tetragonal Hf-Nb-Mn compound HfNb$_4$Mn$_5$ in P4/mmm, tetragonal; r²SCAN; bulk modulus 218 GPa
tetragonal ordered Cd$_{0.25}$Zn$_{0.75}$Se in P-4m2, tetragonal; r2SCAN+rVV10; bulk modulus 64 GPa
MnZrF6 in R-3; r2SCAN+U; bulk modulus 7 GPa
GaScBa2Se5 in Cmc2_1; r2SCAN+rVV10; bulk modulus 43 GPa
Sr2TaO3N in Immm; r²SCAN; bulk modulus 148 GPa
tetragonal Ni$_5$GeSi in P4/mmm, tetragonal; r²SCAN; bulk modulus 203 GPa
tetragonal manganese iridium germanide Mn$_2$IrGe in P4/mmm, tetragonal; r²SCAN; bulk modulus 160 GPa
BaAg2Zn2 in I4/mmm; r²SCAN; bulk modulus 51 GPa
triclinic CdGe$_2$O$_5$ in P-1, triclinic; r²SCAN; bulk modulus 139 GPa
triclinic C$_8$H$_{12}$ClCu in P-1, triclinic; r2SCAN+rVV10; bulk modulus 10 GPa
SrCa2Ga3 in Cmmm; r²SCAN; bulk modulus 38 GPa
HoNiAl4 in Cmcm; r²SCAN; bulk modulus 102 GPa